* fluorinated bixbyite Y2O3(111), with 3.1 F per nm², top Y atom (originally bonded to 3 O and 3 F) carrying 2 NMe2 (the surface has 2 F fewer), 1.94 nm² cell: r2SCAN+rVV10 (remark: a state may be metastable) Bader charge of the Y atom 2.19 e, total ligand charge from Bader analysis -1.53 e, Δz of the Y atom (positive outward) 0.12 angstrom, shortest Y-surface bond distance, d_min 2.17 angstrom, no. of Y-surface bonds left 4